Simulation summary

* Ga3NaN3H [P3m1], (11-20) surface plane: DFT (r2SCAN) ionization potential 3.7 eV
* Cd2MgRbCsTe4 [Pbam], (001) surface plane: r2SCAN+rVV10 ionization potential 3.4 eV